DFT results

With r2SCAN, we obtain for RbKBa2Ti2Nb2O12 (Pm) a crystallographic density D$_x$ of 5.50 g/cm3, an E$_{hull}$ (compound itself excluded from the hull) of 17 meV atom⁻¹ and an E$_{coh}$ of 6.17 eV atom⁻¹.
With r2SCAN+rVV10, we obtain for the (211) surface of Hg2Sn17 (Fd-3m) a surface formation energy of 0.7 J m-2.
Calculations on Ni2Pd3 (C2/m) with r2SCAN yield an elastic shear modulus of 64 GPa and an elastic modulus of 170 GPa.
With r2SCAN+rVV10, we obtain for Co$_2$CrRh$_3$S$_8$ (R$\bar{3}$m, No. 166) a crystallographic density D$_x$ of 5.20 g/cm3, an E$_{hull}$ (compound itself excluded from the hull) of 4 meV atom⁻¹ and an E$_{coh}$ of 4.68 eV atom⁻¹.
Calculations on Hf$_3$CN (Fddd, No. 70) with r2SCAN yield an E$_f$ of -1.3 eV atom⁻¹.
Calculations on RuIr$_2$ (Pnma, No. 62) with time-dependent r2SCAN yield an energy of the dominant peak in the electron energy-loss spectrum from time-dependent DFT of 33.5 eV.
Calculations on the (121) facet of SrPdO$_3$ (Pnma, No. 62) with r2SCAN+rVV10 yield a surface formation energy of 1.5 J m-2.
Calculations on the (100) facet of Sb$_2$O(SeO$_3$)$_2$ (Imm2, No. 44) with r2SCAN+rVV10 yield an ionization potential (IP) of 5.5 eV.
With r2SCAN, we obtain for Mg$_2$ZnO$_3$ (Immm, No. 71) a K$_0$ of 175 GPa.
With r2SCAN+rVV10, we obtain for Cs$_2$Te$_3$ (Cmc2$_1$, No. 36) a K$_0$ of 14 GPa.
Calculations on KNaNbOF5 (Pna21) with r2SCAN, of the electrons alone, at long wavelengths yield a Δn of 0.039 and a refractive index n of 1.458.
Calculations on LiVO$_3$ (P2$_1$, No. 4) with r2SCAN yield a maximum electromechanical coupling coefficient k_t² of 3.1 %, a largest d$_{33}$ over all crystal orientations of 7.4 pC/N, a highest longitudinal piezoelectric stress constant of 0.29 C/m², a maximum e$_{31}$,f of 0.21 C/m², a maximum piezoelectric voltage constant g$_{33}$ of 122.2 mV m/N and a (e$_{31}$,f²/ε)_max of 0.9 GPa.
With r2SCAN+rVV10, we obtain for the (01$\bar{1}$1) facet of Ca$_4$Zn$_2$Te$_3$ (P$\bar{3}$m1, No. 164) an E$_{vac}$ − E$_F$ of 2.9 eV.
With Boltzmann equation in the hybrid HSE06, we obtain for Ni(BrO$_3$)$_2$ (P2$_1$/c, No. 14) (temperature: 300) an average phonon broadening relative to mode frequency at room temperature from the BTE with the HSE06 hybrid functional of 3.20 % and a ratio of coherences' conductivity κ$_C$ to total lattice thermal conductivity at room temperature (Boltzmann equation, HSE06) of 11.00 %.
Calculations on CoPt (I4$_1$/amd, No. 141) with r2SCAN yield a magnetization M of 1.2 μ_B/atom. Experimentally, CoPt (tetragonal, P4/mmm) has a saturation moment per atom of 1.18 μB.
With r2SCAN, we obtain for the (110) facet of NaPtAlO$_4$ (Imma, No. 74) an ionization potential (IP) of 5.7 eV.
Calculations on the (20$\bar{1}$) facet of AlBO$_3$ (C2/c, No. 15) with r2SCAN yield a surface formation energy of 1.2 J m-2.
With r2SCAN, we obtain for TaWMo$_2$ (Fm$\bar{3}$m, No. 225) a K$_0$ of 271 GPa.
With LDA, we obtain for Hf2Ti2N3Cl2 (P-3m1) an E$_f$ of -2.0 eV atom⁻¹.
Calculations on HfSn$_3$O$_8$ (Immm, No. 71) with r2SCAN yield a magnetization M of 0.0 μ_B/atom.
Calculations on InTiNbO$_6$ (P4$_2$nm, No. 102) with r2SCAN yield a mean atomic volume of 12 Å³ per atom.
Calculations on CoAu2AlO4 (P-3m1) with r2SCAN yield an E$_f$ of -1.5 eV atom⁻¹.
With r2SCAN+U, we obtain for W4O7 (Fd-3m) an E$_f$ of -1.8 eV atom⁻¹.
With anisotropic Eliashberg theory in r2SCAN, we obtain for MgNi$_4$H$_4$ (I4/m, No. 87) (spin-orbit: if heavy) a r2SCAN superconducting critical temperature from the anisotropic Eliashberg equations with any spin–orbit coupling (SOC) correction applied of 0.0 K.